DFT results

Q: What does r2SCAN ΔSCF on r2SCAN+rVV10 geometries give for a surface Hf atom (bonded to 6 O, and to F of the adsorbate; 1.2 Å below the adsorbate-free surface's top heavy atom) beside reacted NF3 (split into N (on O) and 3 × F (on Hf)) on bare monoclinic-phase HfO2 (001) substrate (0.95 nm⁻² coverage) (remark: its lab check passed, but had no case like this; the surface is metastable, as it has a lower form; other products may be lower; less sure for a transition metal in a compound)?
A: The core-level Hf 4f7/2 binding-energy shift (relative to the substrate's own line) is 0.10 eV, the initial-state part of the Hf 4f7/2 shift (relative to the substrate's own line) is -0.11 eV and the final-state (screening) part of the Hf 4f7/2 shift (relative to the substrate's own line) is 0.21 eV.

Q: What does r2SCAN ΔSCF on r2SCAN+rVV10 geometries give for a Hf atom (bonded to 4 N, and to F of the surface) of intact adsorbed Hf(NEtMe)4 on F-terminated α-cristobalite SiO2(101) (4.9 F/nm²) (0.61 nm⁻² coverage) (remark: not checked against measurements; less sure for a transition metal in a compound)?
A: The core-level Hf 4f7/2 binding-energy shift (relative to Hf bonded to 4 N in gaseous Hf(NEtMe)4) is 1.18 eV, the initial-state part of the Hf 4f7/2 shift (relative to Hf bonded to 4 N in gaseous Hf(NEtMe)4) is 1.70 eV and the final-state (screening) part of the Hf 4f7/2 shift (relative to Hf bonded to 4 N in gaseous Hf(NEtMe)4) is -0.52 eV.